DFT results

InPd4Sb3(010) [Imm2, No. 44], 11.2 Å film; HSE06; density of states within about 0.2 eV of the Fermi level: 0.476 states/eV per atom
Cs2NaTiBr6(110) [Fm-3m, No. 225], 15.4 Å film; PET-OMat-S (machine-learned potential); surface energy: 0.1 J/m²
IrSbP [P21/c]; r2SCAN; formation energy: -0.7 eV per atom
GaAlInN3 [Cc, No. 9]; r2SCAN; mean distance from Al to its 4 nearest neighbours: 1.898 Å; mean distance from In to its 4 nearest neighbours: 2.152 Å
Sr4Ir3PtSi4 [I-42m]; PBEsol; formation energy: -0.8 eV per atom
Ta5Nb4Pt [P4/mmm], (110) surface, 9.3 Å film; PBEsol; surface energy: 2.4 J/m²
La2BiTe [R-3m, No. 166], P substitutional on Te (P_Te), 1 in 7; rev-vdW-DF2; density of states within about 0.4 eV of the Fermi level: 0.488 states/eV per atom
ThFe2Si2 [I4/mmm], neutral Fe interstitial, 25-atom cell, from the pure elements; PBEsol; formation energy: 2.1 eV